First-principles data

When ZnHg2Te3 (Cmc21, No. 36) is calculated with Stillinger-Weber (force field), the G_VRH is 16.01 GPa, the isotropic Young's modulus in the Voigt–Reuss–Hill (VRH) scheme is 42.98 GPa, the max. Γ phonon freq. (computed cell) is 261.4 cm-1, the ΔE_mix vs. P63mc ZnTe and P63mc HgTe is 3.548 meV per atom, the ν_VRH is 0.342 and the longitudinal sound velocity vl (polycrystalline) is 3.005 km/s.
We ran MS1 on Cr6PdRh (Pm-3, No. 200) and found that its volume is 12.1 Å3/atom.
We ran HISS on a thin (10-11)-oriented layer of Ta6Al7 (film thickness ~13 Å) and found that its calculated energy gap is 0.00 eV.
When Ga6P2As3Sb(010) (Cm, No. 8) (film thickness 6.0 Å) is calculated with mBEEF, the VBM depth below vacuum is 5.62 eV.
When a two-dimensional (2D) nanosheet of CrS2 (chromium disulfide) (R3m, No. 160) (4-layer-thick film) is calculated with rVV10 (remark: doubtful), the VBM depth below vacuum is 5.68 eV.
When ordered MnAl0.75Ga0.25Ge (I4mm, No. 107) is calculated with hybrid DFT (HSE06) (remark: doubtful), the enthalpy of formation is -0.08 eV atom⁻¹.
When Zn3SnSi2O9 (C2, No. 5) is calculated with sX-LDA, the calculated energy gap is 3.49 eV.
When the (001) surface of Co2SnGe (P21/c) (10.7 Å film) is calculated with HISS (remark: doubtful), the vacuum work function is 4.50 eV.
When a thin (110)-oriented layer of YSi2 (yttrium disilicide) (t ≈ 8 Å, outermost Y atoms replaced with Lu) is calculated with DFT (PBEsol), the vacuum work function is 3.97 eV.
When YSc2N3 (P4/nmm, No. 129) is calculated with hybrid DFT (HSE06), the enthalpy of formation is -1.99 eV atom⁻¹.
We ran hybrid DFT (HSE06) on ZrRuIn(010) (Cmcm, No. 63) (film thickness 11.8 Å) (remark: doubtful: it includes the strain energy of another functional's geometry) and found that its γ_surf is 0.95 J/m^2.
When Sr2ZnO3 (Immm) is calculated with hybrid DFT (HSE06), the calculated energy gap is 2.35 eV.